Calculated properties

1. amorphous InGaZnO4 of low density (5.24 g/cm³), Zn atom (neighbours O at 1.96, 1.98 and 2.03 Å; nearest metal Ga at 2.77 Å; 1.81 Å from the defect) at an O vacancy (charge +1; the missing O was bonded to 1 Ga and 2 Zn; nearest metals Ga at 1.5 Å, Zn at 1.8 Å, Zn at 2.1 Å, Zn at 3.4 Å and Ga at 3.6 Å): DFT (r2SCAN) (remark: not checked against measurements; a learned potential made the glass; the isotropic part lacks core polarization; this form is never the stable one in HSE06) ⁶⁷Zn isotropic hf coupling 327 MHz, ⁶⁷Zn hyperfine principal value (smallest in magnitude) 317 MHz, ⁶⁷Zn hyperfine coupling Ayy (intermediate-magnitude principal value) 318 MHz, largest-magnitude principal value of the ⁶⁷Zn hyperfine tensor 346 MHz
2. amorphous Ga-Zn oxide (Ga:Zn = 1:2), Zn atom (neighbours O at 1.86 and 1.98 Å; nearest metal Zn at 2.69 Å; 4.74 Å from the defect) with the most spin in its sphere at an O vacancy holding one H (charge 0; as H on metal; the missing O was bonded to 1 Ga and 2 Zn; nearest metals Ga at 1.8 Å, Zn at 1.9 Å, Zn at 2.1 Å, Zn at 3.0 Å and Ga at 3.4 Å): LAK on r2SCAN geometries (remark: not checked against measurements; a learned potential made the glass; the isotropic part lacks core polarization; this form is never the stable one in HSE06) ⁶⁷Zn isotropic hf coupling 556 MHz, ⁶⁷Zn hyperfine principal value (smallest in magnitude) 542 MHz, ⁶⁷Zn hyperfine coupling Ayy (intermediate-magnitude principal value) 545 MHz, largest-magnitude principal value of the ⁶⁷Zn hyperfine tensor 580 MHz
3. amorphous gallium zinc oxide with an atomic Ga:Zn ratio of 1:5, Zn atom (neighbours O at 1.91, 1.94, 1.97 and 2.02 Å; nearest metal Zn at 2.97 Å; 3.43 Å from the defect) at an O vacancy (charge +1; the missing O was bonded to 2 Ga and 1 Zn; nearest metals Ga at 1.6 Å, Zn at 1.8 Å, Ga at 2.1 Å, Zn at 3.4 Å and Zn at 3.4 Å): LAK on r2SCAN geometries (remark: not checked against measurements; a learned potential made the glass; the isotropic part lacks core polarization; this form is never the stable one in HSE06) ⁶⁷Zn isotropic hf coupling -9.7 MHz, ⁶⁷Zn hyperfine principal value (smallest in magnitude) -9.5 MHz, ⁶⁷Zn hyperfine coupling Ayy (intermediate-magnitude principal value) -9.6 MHz, largest-magnitude principal value of the ⁶⁷Zn hyperfine tensor -10.0 MHz
4. amorphous InGaZnO_x (In/Ga/Zn molar ratio 1/3/2), Zn atom (neighbours O at 1.94, 2.02, 2.05 and 2.13 Å; nearest metal Ga at 2.95 Å; 1.86 Å from the defect) at an O vacancy (charge +1; the missing O was bonded to 2 Ga and 1 Zn; nearest metals Ga at 1.6 Å, Zn at 1.9 Å, Ga at 2.5 Å, Ga at 3.0 Å and In at 3.5 Å): LAK on r2SCAN geometries (remark: not checked against measurements; a learned potential made the glass; it may ionize in a larger cell; the isotropic part lacks core polarization; this form is never the stable one in HSE06) ⁶⁷Zn isotropic hf coupling 41.6 MHz, ⁶⁷Zn hyperfine principal value (smallest in magnitude) 38.5 MHz, ⁶⁷Zn hyperfine coupling Ayy (intermediate-magnitude principal value) 39.4 MHz, largest-magnitude principal value of the ⁶⁷Zn hyperfine tensor 46.8 MHz